First-principles data

| compound | symmetry | system | functional | remark | result |
|---|---|---|---|---|---|
| 5-atom Re cluster on the Rh(111) surface | - | before reaction with the surface | RPBE | the same calculation in r2SCAN+rVV10 missed its lab check | relative energy of the upright or heaped isomer with respect to the flat-lying isomer 0.06 eV |
| AbA Ba-stacked BP on WSSe, with the WSSe atomic planes S, W, Se from the bottom up | - | atomic planes listed from the bottom, A/B/C for anions, layers strained to share one in-plane unit cell | LDA | not checked against measurements | valence band maximum with respect to the top-surface vacuum level -5.285 eV; CB edge position vs. top vacuum level -4.503 eV |
| interstitial O near the interface of Al2O3 on cation-terminated In0.5Ga0.5As(001) | - | 0.7 Å into the In0.5Ga0.5As from interface 2, the lower cation-terminated (001) face of In0.5Ga0.5As against Al2O3, bonded to 1 As + 1 In at charge +2, bonded to 1 Al + 1 Ga + 1 In at charge -2, Fermi level at the VBM of In0.5Ga0.5As, against O2 molecules | HISS | one site in one model; includes a wider rearrangement of the stack; the defect moves or rebonds away from this site; a charge may be bound only by the small cell; its depth differs with its charge; not checked against measurements | defect formation energy in charge state -2 0.03 eV |
| F-terminated α-quartz SiO2(0001) (9.7 F/nm²) | - | etch step (*O)SiF3 + HF(g) + NH3(g) → *OH + NH3(g) + SiF4(g) (HF breaking the last Si-O back bond, with NH3 as the proton's relay; once the site has reacted with 1 HF), cell area 1.44 nm² | r2SCAN+rVV10 | not checked against measurements | total binding energy of the two coadsorbed reactants relative to the free molecules and surface (negative if bound) -0.94 eV; ΔE (separated reactants → separated products) -0.09 eV; ΔE_rxn from isolated reactants to adsorbed products (before desorption) -1.42 eV; ΔE for desorbing both volatile reaction products 1.33 eV |
| Ru(CO) on RuAl(100) with Al termination and an O precoverage of 16.7 per nm² | - | supercell area of 1.07 nm² | rev-vdW-DF2 | this method missed its lab check on clean surfaces; the surface itself rearranges; the layer rearranges into a lower form than its reference; the layer has a lower arrangement that the search missed | formation energy relative to Ru(s), CH4(g), H2O(g) and H2(g) 3.04 eV |
| ordered Ga0.875Al0.125As | F-43m, cubic | scandium-for-gallium substitution, ordered-alloy host, Wyckoff position 24g, coordinated by 4 As atoms (mean bond length 2.46 Å) | DD-RSH-CAM | - | nearest-neighbour Sc–As distance, charge state 0 2.57 angstrom; off-center displacement of Sc (charge state 0) 0.07 angstrom |
| interstitial F near the interface of amorphous Al2O3 on amorphous InGaZn4O7 | - | 5.3 Å into the amorphous Al2O3 from interface 1, bonded to 2 Al at charge +1, bonded to 1 Al at charge -1 | TASK | one site in one model; one charge is only metastable; the glass itself may hold the carrier; includes a wider rearrangement of the stack; its depth differs with its charge; the same calculation in HSE06 missed its lab check | E(0/-1) − EV, with EV of amorphous InGaZn4O7 -0.22 eV |
| vapor-phase ligand metathesis of SiHF3 with AlH3 giving SiH2F2 and AlH2F | - | - | ωB97X-D3(BJ) | - | new Si–H bond length in the first product 1.47 angstrom; Mayer bond index for the Si-H bond formed in the first product 0.95; q_Hirshfeld(Si) in product 1 0.53 e; r_Al–F (new bond in product 2) 1.66 angstrom; second-product Mayer bond order for the newly created Al–F bond 1.08; Hirshfeld atomic charge of Al in the second reaction product 0.61 e |